We ran r2SCAN meta-GGA on Cu2CdSiTeS3 (Cm) (at 300 kelvin) and found that its third- to second-order force ratio F_3/F_2 in percent at classical thermal displacements is 21, its % of heat-carrying phonon scattering from 4ph processes is 14 and its percent of lattice heat conduction due to interband phonon tunneling is 3.

We ran r2SCAN meta-GGA on Ag2MgSiS4 (I-4) (at 300 K) and found that its third- to second-order force ratio F_3/F_2 in percent at classical thermal displacements is 21, its % of heat-carrying phonon scattering from 4ph processes is 34 and its percent of lattice heat conduction due to interband phonon tunneling is 24.

When Y2CoGeO6 (P2_1/c) (at 300 kelvin) is calculated with r²SCAN+U, the third- to second-order force ratio F_3/F_2 in percent at classical thermal displacements is 14, the % of heat-carrying phonon scattering from 4ph processes is 6 and the percent of lattice heat conduction due to interband phonon tunneling is 8.

We ran r2SCAN meta-GGA on Sr2CoN2 (strontium cobalt nitride) (I4/mmm) (at 300 kelvin) and found that its third- to second-order force ratio F_3/F_2 in percent at classical thermal displacements is 19, its % of heat-carrying phonon scattering from 4ph processes is 10 and its percent of lattice heat conduction due to interband phonon tunneling is 3.

We ran r2SCAN meta-GGA on rhombohedral yttrium oxyfluoride (R-3m) (at 300 kelvin) and found that its third- to second-order force ratio F_3/F_2 in percent at classical thermal displacements is 15, its % of heat-carrying phonon scattering from 4ph processes is 5 and its percent of lattice heat conduction due to interband phonon tunneling is 5.

When normal spinel magnesium gallate (at 600 kelvin) is calculated with r2SCAN meta-GGA, the third- to second-order force ratio F_3/F_2 in percent at classical thermal displacements is 20, the % of heat-carrying phonon scattering from 4ph processes is 6 and the percent of lattice heat conduction due to interband phonon tunneling is 9.

When PrV2O6(IO3) (Pbcm) (at 600 K) is calculated with r2SCAN meta-GGA, the third- to second-order force ratio F_3/F_2 in percent at classical thermal displacements is 21, the % of heat-carrying phonon scattering from 4ph processes is 27 and the percent of lattice heat conduction due to interband phonon tunneling is 49.

When zinc hexafluorogermanate (R-3) (at 300 kelvin) is calculated with r2SCAN meta-GGA, the third- to second-order force ratio F_3/F_2 in percent at classical thermal displacements is 16, the % of heat-carrying phonon scattering from 4ph processes is 11 and the percent of lattice heat conduction due to interband phonon tunneling is 6.

We ran r²SCAN+U on double perovskite La2CoFeO6 (R-3) (at 300 kelvin) and found that its third- to second-order force ratio F_3/F_2 in percent at classical thermal displacements is 14, its % of heat-carrying phonon scattering from 4ph processes is 16 and its percent of lattice heat conduction due to interband phonon tunneling is 13.

We ran r²SCAN+rVV10 on Cs4Pa3US12 (cesium protactinium uranium sulfide) (Im-3m) (at 300 kelvin) and found that its third- to second-order force ratio F_3/F_2 in percent at classical thermal displacements is 19 and its % of heat-carrying phonon scattering from 4ph processes is 17.

We ran r2SCAN meta-GGA on Ga(IO3)3 (P63) (at 600 K) and found that its third- to second-order force ratio F_3/F_2 in percent at classical thermal displacements is 22, its % of heat-carrying phonon scattering from 4ph processes is 18 and its percent of lattice heat conduction due to interband phonon tunneling is 40.

When the Nb-Fe-Ru-Al compound NbFeRuAl (F-43m) (at 600 kelvin) is calculated with r2SCAN meta-GGA, the third- to second-order force ratio F_3/F_2 in percent at classical thermal displacements is 13, the % of heat-carrying phonon scattering from 4ph processes is 9 and the percent of lattice heat conduction due to interband phonon tunneling is 1.